Computed values

Cl/Si(001)-(2×1), Cl-covered everywhere but the reaction site, reaction Si2H6(g) → Si2H5* + H* (dissociative adsorption) at the two atoms of one dimer (bare Si and bare Si), A = 2.36 nm² per surface cell | transition-state theory on r2SCAN+rVV10 (remark: this method missed its lab check on barriers) | log10 of the rate constant in s⁻¹ from the adsorbed state at 800 °C: 11.3 | log10 of the rate constant in s⁻¹ from the adsorbed state at 1000 °C: 11.5
otherwise H-covered Si(001)-2×1, reaction F* + H* → HF(g) (recombinative desorption) at neighbouring atoms of two dimers in one row (Ge-F and Ge-H), 2.36 nm² cell | transition-state theory on HSE06-D3(BJ)//r2SCAN+rVV10 with a ωB97M-V cluster correction (remark: r2SCAN+rVV10 missed its lab check on barriers; a state with two lone dangling bonds may have a lower, spin-polarized form; the products lie above the transition state) | log10 of the rate coefficient for crossing the barrier, in s⁻¹, at 400 °C: -1.7 | log10 of the rate coefficient for crossing the barrier, in s⁻¹, at 600 °C: 1.7 | log10 of the rate coefficient for crossing the barrier, in s⁻¹, at 800 °C: 3.8 | log10 of the rate coefficient for crossing the barrier, in s⁻¹, at 1000 °C: 5.3
α-cristobalite SiO2(101) with a single-silanol density of 4.9 × 10^14 cm⁻², etch step (*NH)(*O)2SiF + HF(g) + HF(g) → (*O)2SiF2···*NH2 + HF(g) (HF adding across the Si-N back bond, with a second HF as the proton's relay; NH in place of one of the site's O neighbours), surface area of 1.63 nm² per cell | transition-state theory on HSE06-D3(BJ)//r2SCAN+rVV10 (remark: r2SCAN+rVV10 missed its lab check on barriers; the products lie above the transition state) | log10 of the rate constant (s⁻¹) from the adsorbed state at 25 °C: 1.5 | log10 of the rate constant (s⁻¹) from the adsorbed state at 250 °C: 5.9 | log10 of the rate constant (s⁻¹) from the adsorbed state at 600 °C: 8.2